- Ru(Me-amd)2(CO)2 adsorbed on Al-terminated RuAl(100) precovered with 14.9 Al per nm², 1.61 nm² cell, Me-amd: N,N'-dimethylacetamidinate: optB88-vdW//rev-vdW-DF2 (remark: the same calculation in rev-vdW-DF2 missed its lab check on clean surfaces; the surface itself rearranges; the layer is metastable) adsorption energy E$_{ads}$ (negative = bound) -2.53 eV